## KAgO₂ in C2/c
GGA-PBEsol results
E − E(Pmmm): -1.00 meV atom⁻¹

## CsSnI₂Br in Pmmm, started as P21/m
r²SCAN results
E − E(Pmmm): 0.030 meV atom⁻¹